First-principles data

Compound	Space group	Case	Functional	Result
Ti₂ZrMoSi₄	No. 6	-3% strain applied along the [001] axis	PET-OMAD-S (machine-learned potential)	E(ε) − E(0) 7.160 meV/atom; axial stress under uniaxial loading (tensile positive) -5.229 GPa
In6Se5S	-	sheet, -2% uniaxial strain along a shortest lattice vector	CHGNet 0.3.0 (machine-learned potential)	E(ε) − E(0) 0.745 meV/atom; in-plane uniaxial stress (+ tensile, − compressive) -0.366 N/m
ordered Sn₀.₅GeSi₁.₅N₄	No. 6	ε_biax = +1.2% in the (010) plane	PET-MAD-S 1.6 (machine-learned potential)	E(ε) − E(0) 4.183 meV/atom; average in-plane stress (σ_xx + σ_yy)/2 (tensile > 0) 4.680 GPa
GeSiCSn	R3m	+2% uniaxial strain along [0001], other dimensions held	MACE-MPA-0 (machine-learned potential)	E(ε) − E(0) 3.553 meV/atom; axial stress under uniaxial loading (tensile positive) 2.843 GPa
rock-salt CsCl	Fm-3m	-1% uniaxial strain along [111]	PBEsol	E(ε) − E(0) 0.159 meV/atom; axial stress under uniaxial loading (tensile positive) -0.100 GPa
ordered PbSe₀.₅Te₀.₅	No. 166	ε_biax = +1% in the (0001) plane	r2SCAN	E(ε) − E(0) 1.291 meV/atom; average in-plane stress (σ_xx + σ_yy)/2 (tensile > 0) 0.666 GPa
InGa2N3	Cm	+3% biaxial strain in the (001) plane, other dimensions held	PET-OMat-S (machine-learned potential)	E(ε) − E(0) 24.26 meV/atom; average in-plane stress (σ_xx + σ_yy)/2 (tensile > 0) 9.222 GPa
AlGa3B4N4P4	P-6m2	+1% biaxial strain in the (0001) plane	PBE+D3(BJ)	E(ε) − E(0) 5.050 meV/atom; average in-plane stress (σ_xx + σ_yy)/2 (tensile > 0) 5.503 GPa
AgInI₂	No. 140	ε_biax = -1% in the (110) plane	r2SCAN	E(ε) − E(0) 0.820 meV/atom; average in-plane stress (σ_xx + σ_yy)/2 (tensile > 0) -0.368 GPa
CdSb-type zinc monoantimonide	-	+2% uniaxial deformation along [100], cell otherwise fixed	r2SCAN+rVV10	E(ε) − E(0) 2.932 meV/atom; axial stress under uniaxial loading (tensile positive) 1.903 GPa
Si5Ge3Sn2	R3m	+1.5% biaxial strain in the (0001) plane, other dimensions held	PET-OMat-S (machine-learned potential)	E(ε) − E(0) 5.084 meV/atom; average in-plane stress (σ_xx + σ_yy)/2 (tensile > 0) 2.168 GPa
HgZn2Sn3P6	P-4m2	+3% biaxial strain in the (001) plane	PET-OMat-S (machine-learned potential)	E(ε) − E(0) 11.64 meV/atom; average in-plane stress (σ_xx + σ_yy)/2 (tensile > 0) 2.509 GPa
Pb₃CdSn₂Te₆	No. 38	ε_biax = -2% in the (100) plane	MACE-MPA-0 (machine-learned potential)	E(ε) − E(0) 8.507 meV/atom; average in-plane stress (σ_xx + σ_yy)/2 (tensile > 0) -2.163 GPa
IrWO₅	No. 38	ε_biax = -0.8% in the (001) plane	MACE-MPA-0 (machine-learned potential)	E(ε) − E(0) 2.559 meV/atom; average in-plane stress (σ_xx + σ_yy)/2 (tensile > 0) -3.811 GPa
SmCo₂Ge₂	No. 139	ε_biax = -2.4% in the (001) plane	MACE-MPA-0 (machine-learned potential)	E(ε) − E(0) 9.585 meV/atom; average in-plane stress (σ_xx + σ_yy)/2 (tensile > 0) -3.903 GPa
indium monotelluride (InTe)	-	two-dimensional (2D) nanosheet, biaxially strained in plane by -1%	LDA	E(ε) − E(0) 1.581 meV/atom; mean normal membrane stress (tension positive) -0.660 N/m